DFT results

(010)-oriented CaYRhGa surface (Amm2, #38), d_slab = 8.1 Å | HSE12s | density of electronic states g(E) within roughly 0.2 eV on either side of the Fermi level 0.535 states/eV per atom
NbWGe4 (C2/m), (110) surface, 6.2 Å film | DFT (LDA) | density of electronic states g(E) within roughly 0.2 eV on either side of the Fermi level 0.631 states/eV per atom
Ca3PtAl3Sn2 (P-62m), (10-10) surface, 12.5 Å film | HISS+SOC | density of electronic states g(E) within roughly 0.2 eV on either side of the Fermi level 0.341 states/eV per atom
(001)-oriented MnFe2Co2 surface (Fmmm, #69), d_slab = 9.9 Å | DFT-r2SCAN | density of electronic states g(E) within roughly 0.2 eV on either side of the Fermi level 0.577 states/eV per atom | spin polarization P close to the Fermi level -49.22 % | largest local magnetic moment (spin contribution) 3.546 Bohr magnetons
(010)-oriented Ta5Pt surface (Cmmm, #65), d_slab = 13.5 Å | r2SCAN+D3(BJ)-ATM | density of electronic states g(E) within roughly 0.2 eV on either side of the Fermi level 0.963 states/eV per atom
(11-20)-oriented SrGaSi surface (P-6m2, #187), d_slab = 4.2 Å | r2SCAN+rVV10 (remark: doubtful) | density of electronic states g(E) within roughly 0.2 eV on either side of the Fermi level 0.857 states/eV per atom
BaMg2Si2 (I4/mmm, #139) | DFT-HSE06 | density of electronic states g(E) within roughly 0.2 eV on either side of the Fermi level 0.122 states/eV per atom
(100)-oriented TaFePt2 surface (I4/mmm, #139), d_slab = 5.7 Å | DFT-r2SCAN | density of electronic states g(E) within roughly 0.2 eV on either side of the Fermi level 0.893 states/eV per atom | spin polarization P close to the Fermi level 2.16 % | largest local magnetic moment (spin contribution) 3.274 Bohr magnetons